Calculated properties

| Formula | Symmetry | Case | Theory | Remark | Result |
|---|---|---|---|---|---|
| RbH<sub>2</sub>I<sub>3</sub>O<sub>9</sub>(0 0 1) surface | P1, No. 1 | terminated by O (out of HO<sub>2</sub>), with H beneath, from the bulk band edges | r2SCAN | - | VBM depth below vacuum 7.35 eV |
| RbGaCr<sub>2</sub>O<sub>8</sub> | C2/m, No. 12 | native Ga interstitial | HSE06 | - | trap level E<sub>t</sub> − E<sub>v</sub> (2+/3+) 0.53 eV; trap depth E<sub>c</sub> − E<sub>t</sub> (2+/3+) 3.23 eV |
| Mg<sub>0.75</sub>Cd<sub>0.25</sub>Se | P6<sub>3</sub>mc, No. 186 | disordered solid solution | r2SCAN+rVV10 | - | heat of mixing 1.8 meV per atom; regular-solution coefficient of the mixing energy 0.020 eV per shared site; ρ<sub>calc</sub> 3.91 g cm⁻³; volume expansion relative to Vegard's rule 0.0 % |
| Pb<sub>3</sub>MgBr<sub>8</sub> | R-3m, No. 166 | - | r2SCAN+rVV10 | - | ionisation energy of the monolayer 7.14 eV; electron affinity E<sub>EA</sub> of the free-standing monolayer 3.80 eV; layer thickness d (between outermost atomic centres) 3.51 Å; layer strain upon isolation from the bulk -0.5 %; interlayer distance in the bulk crystal 6.32 Å; shortest interlayer contact 3.77 Å |
| YMgAu<sub>4</sub>(1 1 -2) surface | C2/m, No. 12 | YMgAu<sub>4</sub>-terminated, with YMgAu<sub>4</sub> beneath | r2SCAN | - | electron work function 3.92 eV |
| Ca2LaNbO6 | Pc | O vacancy, site 2a at 0.39 0.43 0.19, in the growth that favours it most | r2SCAN with HSE06 band edges | further charges may be stable | defect formation energy of the +2 charge state for E<sub>F</sub> at the valence band edge -5.61 eV; defect formation energy of the +1 charge state for E<sub>F</sub> at the valence band edge -2.06 eV; defect formation energy of the 0 charge state for E<sub>F</sub> at the valence band edge 2.15 eV |
| trirutile NiSb<sub>2</sub>O<sub>6</sub>(1 1 0) surface | - | terminated by 3 O, with Ni<sub>2</sub>Sb<sub>4</sub>O<sub>6</sub> beneath | r2SCAN+U | - | surface energy 1.42 J m-2 |
| AgInSeS | Cc, No. 9 | Ag–In exchange defect, charge: 0 | r2SCAN+rVV10 | - | close anti-site pair energy 1.11 eV |